{"formula": "Ni7Au2", "sg": "P-31m", "xc": "r2SCAN meta-GGA", "N(EF) [per eV per atom]": 1.23}
{"formula": "Zr3Mn2In3", "sg": "P-62m", "xc": "r2SCAN meta-GGA", "formation enthalpy [eV atom⁻¹]": -0.28}
{"formula": "Li2TiF6", "sg": "P42/mnm", "xc": "r2SCAN meta-GGA", "average electron effective mass [mₑ]": 45.00}
{"formula": "CaWO4", "sg": "I41/a", "xc": "r2SCAN meta-GGA", "B0 [GPa]": 85, "measured": "bulk modulus = 78 GPa"}
{"formula": "Sr6AsN2Cl3", "sg": "C2/m", "xc": "r2SCAN+rVV10 shifted to the HSE06 gap", "refractive index along c* at a wavelength of 589 nm": 2.28, "real part of the refractive index for E ∥ b at 589 nm": 2.35, "refractive index n along [100] at λ = 589 nm": 2.35}
{"formula": "RbAmO2(CO3)", "sg": "P63/mmc", "xc": "r2SCAN meta-GGA", "effective mass of conduction electrons within the a–b plane [mₑ]": 12}
{"formula": "Cs2PbPuO6", "sg": "C2/m", "xc": "r2SCAN shifted to the HSE06 gap", "real part of the refractive index for E ∥ b at 589 nm": 2.73, "n(589 nm) at 25° from the a axis": 2.82, "refractive index at 36° from [001] at a wavelength of 589 nm": 3.08}
{"formula": "BaNi(PO4)2", "sg": "P-3", "xc": "r2SCAN+U", "average Bader volume of Ba [Å^3]": 23.6, "average Bader volume of Ni [Å^3]": 6.5, "average Bader volume of P [Å^3]": 2.9, "average Bader volume of O [Å^3]": 13.9}